Simulation summary

Within r²SCAN+rVV10, NbFeNiAs [P21] is found to have a net magnetic moment μ of 0.0 μB/atom.

Ba3Sn3N4 [P21/c] was studied in r2SCAN, where its volume per atom equals 26 Å³ per atom.

Within r2SCAN, Ti3Mn8Sn5 [Pm-3m] is found to have a modulus of rigidity (G) of 35 GPa and an elastic modulus of 92 GPa.

a MgScV₂MoN₅(10-12) slab [P6₃mc, no. 186] was studied in PBEsol, where its surface energy equals 2.2 J/m^2.